formula  system  functional  remark  result
cleavage of the W–O bond by H₃PO₄ in water for the WO₂(OH)-OWO₂OH cluster model of WO₃  1 further explicit water, etchant at 1 mol/L, an alternative to the lowest path found, a path on which the metal first binds the new group  ωB97M-V/C-PCM//B3LYP-D4  this method missed its lab check; the metal has fewer neighbors than in many solids, so may react far more easily than its film; the metal may hold too few waters; ωB97M-V's barriers on metals are below measured ones; forms with a further bridge, which can be much lower, were left out  effective activation Gibbs energy at 25 °C (maximum rise above the lowest preceding minimum, reactants included) 70.4 kJ/mol
Ge wet-etch step modeled by Ge-Ge cleavage of the GeH₂(GeH₃)-GeH₃ cluster with F⁻(aq)  no further explicit waters, etchant at 1 mol/L, direct path with no adduct  ωB97M-V/SMD//B3LYP-D4  this method missed its lab check; rough, as its top isn't a saddle; with so few waters the barrier may be far off; ωB97M-V's barriers for Ge and SiGe are far above those from measured etch rates  effective activation Gibbs energy at 25 °C (maximum rise above the lowest preceding minimum, reactants included) 59.2 kJ/mol; decadic logarithm of the Eyring–Polanyi rate per bond in s⁻¹ at 25 °C with etchant at 1 mol dm⁻³ 2.4; log_10 of the per-bond second-order Eyring rate constant (M⁻¹ s⁻¹) at 25 °C in the dilute limit 2.4